Simulation summary

PET-OMAD-S (machine-learned potential) predicts that TiMoPtSi3 [Amm2] has an atomic volume of 14 Å³ per atom.